Compound  Symmetry  Case  Functional  Remark  Result
beta-trisilicon tetranitride  -  O-C pair (O(N)–C(N)), charge 0, Cs symmetry, local vibrational mode: the only one, mainly a stretch of Si-C  r²SCAN  -  isotope shift of the harmonic wavenumber (¹³C in place of ¹²C at the defect's C) -34.5 cm-1; isotope shift of the harmonic wavenumber (³⁰Si in place of ²⁸Si at a Si 1.71 Å from the defect's C) -4.6 cm-1
alpha-quartz SiO2  P3221  N on O's site next to interstitial Na, charge +1, C1 symmetry, local vibrational mode: the highest of 2, an asymmetric Si-N-Si stretch, in a phonon gap  r²SCAN  its lab check passed, but had no case like this  isotope shift of the harmonic wavenumber (¹⁵N in place of ¹⁴N at the defect's N) -6.8 cm-1; isotope shift of the harmonic wavenumber (¹⁸O in place of ¹⁶O at a nearby O) -8.8 cm-1
elemental silicon  -  N-C pair (N(Si)–C(Si)), charge 0, C3v symmetry, local vibrational mode: the 2nd highest of 2, 2-fold degenerate  r²SCAN  -  isotope shift of the harmonic wavenumber (¹⁵N in place of ¹⁴N at the defect's N) -17.8 cm-1
hafnium dioxide  Pca21, no. 29  H-vacancy pair (H(i)–v(Hf)), charge -3, C1 symmetry, local vibrational mode: the highest of 2, mainly a stretch of O-H  r²SCAN  -  isotope shift of the harmonic wavenumber (D in place of the defect's H) -1007.4 cm-1; harmonic H/D wavenumber ratio (D in place of the defect's H) 1.374; isotope shift of the harmonic wavenumber (¹⁸O in place of ¹⁶O at an O 0.97 Å from the defect's H) -12.0 cm-1
alpha-aluminium oxide  -  H-Ga pair (H(i)–Ga(Al)), charge +1, C1 symmetry, local vibrational mode: the highest of 3, mainly a stretch of O-H  r²SCAN  rough, as the stretch pulls hard on its neighbours  isotope shift of the harmonic wavenumber (D in place of the defect's H) -868.5 cm-1; harmonic H/D wavenumber ratio (D in place of the defect's H) 1.374; isotope shift of the harmonic wavenumber (¹⁸O in place of ¹⁶O at an O 0.99 Å from the defect's H) -10.1 cm-1
cubic yttrium(III) oxide  -  H in an interstitial position (H(i)), charge -1, C3 symmetry, local vibrational mode: the 2nd highest of 2  r²SCAN  -  isotope shift of the harmonic wavenumber (D in place of the defect's H) -267.0 cm-1; harmonic H/D wavenumber ratio (D in place of the defect's H) 1.368
germanium  -  H-Si pair (H(i)–Si(Ge)), at the measured lattice, charge +1, C3v symmetry, local vibrational mode: the 2nd highest of 4, 2-fold degenerate  r²SCAN  -  isotope shift of the harmonic wavenumber (D in place of the defect's H) -2.5 cm-1; harmonic H/D wavenumber ratio (D in place of the defect's H) 1.006; isotope shift of the harmonic wavenumber (³⁰Si in place of ²⁸Si at the defect's Si) -10.0 cm-1
4H-carborundum  -  N-C pair (N(i)–C(i)), 4H polytype, charge +1, Cs symmetry, local vibrational mode: the 3rd highest of 5  r²SCAN  -  isotope shift of the harmonic wavenumber (¹³C in place of ¹²C at the defect's C) -4.0 cm-1; isotope shift of the harmonic wavenumber (¹⁵N in place of ¹⁴N at the defect's N) -10.0 cm-1; isotope shift of the harmonic wavenumber (¹³C in place of ¹²C at a C 1.34 Å from the defect's C) -30.3 cm-1
zircon-type hafnium(IV) silicate  -  Ti-F pair (Ti(Hf)–F(O)), charge +1, Cs symmetry, local vibrational mode: the only one, mainly a stretch of Si-F, in a phonon gap  r²SCAN  its lab check passed, but had no case like this  isotope shift of the harmonic wavenumber (³⁰Si in place of ²⁸Si at a Si 1.65 Å from the defect's F) -8.6 cm-1
beta-gallia  C2/m, no. 12  O-H pair (O(i)–H(i)), charge -1, C1 but nearly Cs symmetry, local vibrational mode: the highest of 5, mainly a stretch of O-H  r²SCAN  rough, as the stretch pulls hard on its neighbours  isotope shift of the harmonic wavenumber (D in place of the defect's H) -789.0 cm-1; harmonic H/D wavenumber ratio (D in place of the defect's H) 1.369; isotope shift of the harmonic wavenumber (¹⁸O in place of ¹⁶O at the defect's O) -10.0 cm-1
monoclinic zirconium oxide  -  Si-C pair (Si(Zr)–C(O)), charge +4, at a 3-fold site of O, C1 symmetry, local vibrational mode: the 3rd highest of 3  r²SCAN  its lab check passed, but had no case like this  isotope shift of the harmonic wavenumber (¹³C in place of ¹²C at the defect's C) -5.4 cm-1; isotope shift of the harmonic wavenumber (³⁰Si in place of ²⁸Si at the defect's Si) -5.4 cm-1
gallium mononitride  -  H-Be pair (H(i)–Be(Ga)), charge 0, C3v symmetry, local vibrational mode: the 5th highest of 5, 2-fold degenerate, in a phonon gap  r²SCAN  its lab check passed, but had no case like this  isotope shift of the harmonic wavenumber (D in place of the defect's H) -18.4 cm-1; harmonic H/D wavenumber ratio (D in place of the defect's H) 1.044